Calculated properties

the gas-phase dissociative electron attachment e⁻ + GaMe(SMe) → Ga(SMe) + CH3⁻ was studied in r²SCAN-D4//ωB97X-D3(BJ) (remark: not checked against measurements), where its thermochemical threshold at 0 K equals 1.34 eV.
Within ωB97M-V//ωB97X-D3(BJ), e + SeBr₄ → Br + SeBr₃+ + 2e (dissociative ionization, gas phase) (remark: not checked against measurements) is found to have a thermochemical threshold at 0 K of 8.93 eV.
the RuOF₂ + O⁺ + 2e⁻ channel in the electron ionization of gas-phase RuO₂F₂ was studied in CCSD(T)//ωB97X-D3(BJ) (remark: not checked against measurements; some of this molecule's thresholds have a large triples correction), where its thermochemical threshold at 0 K equals 17.19 eV.
the gas-phase dissociative ionization e⁻ + OsCp → Os⁺ + Cp + 2 e⁻ was studied in PBE0-D3(BJ)//ωB97X-D3(BJ) (remark: not checked against measurements; a structure keeps a stray imaginary mode), where its thermochemical threshold at 0 K equals 11.66 eV.